gaseous Ru(allyl)Br(CO)3, name: (allyl)bromotricarbonylruthenium; binary-encounter-Bethe (BEB) theory on G0W0 levels//ωB97X-D3(BJ) (remark: not checked against measurements); electron-impact ionization rate coefficient (Maxwellian electrons, kT = 2 eV) 1e-15 m³/s; electron-impact ionization rate coefficient (Maxwellian electrons, kT = 3 eV) 7e-15 m³/s; electron-impact ionization rate coefficient (Maxwellian electrons, kT = 5 eV) 4e-14 m³/s; electron-impact ionization rate coefficient (Maxwellian electrons, kT = 10 eV) 1.9e-13 m³/s
aqueous Ge(SiH3)3-OH + HF reaction (Ge–O cleavage, SiGe cluster model), 3 more waters included explicitly, 1 mol dm⁻³ etchant, proceeds directly with no adduct; ωB97M-V/SMD//B3LYP-D4 (remark: this method missed its lab check); Gibbs energy of the reactant complex relative to the separated reactants (25 °C) 17.7 kJ/mol; Gibbs energy of the transition state relative to the separated reactants (Ge-F forms, Ge-O breaks and 4 H transfers, 25 °C) 70.4 kJ/mol; Gibbs energy of the product complex relative to the separated reactants (25 °C) 2.2 kJ/mol
short-circuited Mo(110)/Hf0.5Zr0.5O2(001)/Mo(110) capacitor with a polar Pca2_1 film, t = 8 cation layers, ordered alloy, εxx = εyy = +1%, bcc Mo strained to film, monodomain, abrupt interfaces, P = 0 for cubic fluorite; RPBE on r²SCAN+rVV10 geometries (remark: the same calculation in HSE06 missed its lab check); electron barrier (interface that the polarization points toward) 1.16 eV
the reaction Al(CH3)3* → Al(CH3)2* + CH3* on Al-terminated Al3Ta(110) precovered with 7.2 Br per nm², 1.4 nm² cell; RPBE//rev-vdW-DF2 (remark: the layer has a lower arrangement that the search missed; the surface itself rearranges; counts from the reactant's rearranged layer; may include a further rebuilding of the surface; it binds differently on the clean surface; the clean surface's value is doubtful); energy of the transition state less that on the clean surface, both relative to the gas 0.82 eV